DFT results

Ti4Si3Ge (Cm) by GGA-PBEsol -> longitudinal speed of sound in a polycrystal 7.494 km/s, transverse speed of sound in a polycrystal 4.354 km/s, elastic Debye temperature 586.1 K
Hf2TiZr6Ag3 intermetallic (Cmmm) by GGA-PBEsol -> longitudinal speed of sound in a polycrystal 4.473 km/s, transverse speed of sound in a polycrystal 2.317 km/s, elastic Debye temperature 283.5 K
Ba3Sr3O2S4 (Cm) by GGA-PBEsol -> longitudinal speed of sound in a polycrystal 4.211 km/s, transverse speed of sound in a polycrystal 2.193 km/s, elastic Debye temperature 248.2 K
B3PAsSb (Imm2) by GGA-PBEsol -> longitudinal speed of sound in a polycrystal 7.574 km/s, transverse speed of sound in a polycrystal 4.803 km/s, elastic Debye temperature 649.5 K
MgHf3N4 (Pm-3m) by PET-OMAD-S (machine-learned potential) -> longitudinal speed of sound in a polycrystal 6.325 km/s, transverse speed of sound in a polycrystal 3.954 km/s, elastic Debye temperature 581.1 K
MgNbRuIr intermetallic (F-43m) by GGA-PBEsol -> longitudinal speed of sound in a polycrystal 5.682 km/s, transverse speed of sound in a polycrystal 3.091 km/s, elastic Debye temperature 416.6 K
TaRuBi intermetallic (F-43m) by PET-MAD-S 1.6+D3(BJ) (machine-learned potential) -> longitudinal speed of sound in a polycrystal 4.422 km/s, transverse speed of sound in a polycrystal 2.042 km/s, elastic Debye temperature 252.3 K
Mg2Cd2Te3S (Pm) by GGA-PBEsol -> longitudinal speed of sound in a polycrystal 2.770 km/s, transverse speed of sound in a polycrystal 1.432 km/s, elastic Debye temperature 148.8 K
Cs4AgAuPAs (Cm) by GGA-PBEsol -> longitudinal speed of sound in a polycrystal 2.224 km/s, transverse speed of sound in a polycrystal 1.101 km/s, elastic Debye temperature 113.6 K
HfTiMoNi intermetallic (F-43m) by PET-OMat-S (machine-learned potential) -> longitudinal speed of sound in a polycrystal 4.967 km/s, transverse speed of sound in a polycrystal 2.556 km/s, elastic Debye temperature 339.5 K
Ti2WCu intermetallic (Fm-3m) by EAM (force field) -> longitudinal speed of sound in a polycrystal 4.972 km/s, transverse speed of sound in a polycrystal 2.401 km/s, elastic Debye temperature 318.7 K
Ta2MoWN4 (tantalum molybdenum tungsten nitride) (Amm2) by GGA-PBEsol -> longitudinal speed of sound in a polycrystal 6.803 km/s, transverse speed of sound in a polycrystal 3.840 km/s, elastic Debye temperature 584.4 K
Na4Ag2BrCl5 (Cmmm) by GGA-PBEsol -> longitudinal speed of sound in a polycrystal 3.802 km/s, transverse speed of sound in a polycrystal 1.933 km/s, elastic Debye temperature 230.9 K
YVCu2Te4 (yttrium vanadium copper telluride) (P2/m) by GGA-PBEsol -> longitudinal speed of sound in a polycrystal 3.423 km/s, transverse speed of sound in a polycrystal 1.691 km/s, elastic Debye temperature 192.2 K
SrCaPd2Au8 intermetallic (Imm2) by GGA-PBEsol -> longitudinal speed of sound in a polycrystal 3.666 km/s, transverse speed of sound in a polycrystal 1.794 km/s, elastic Debye temperature 221.5 K
V5Sn intermetallic (Cmmm) by GGA-PBEsol -> longitudinal speed of sound in a polycrystal 6.201 km/s, transverse speed of sound in a polycrystal 3.189 km/s, elastic Debye temperature 439.8 K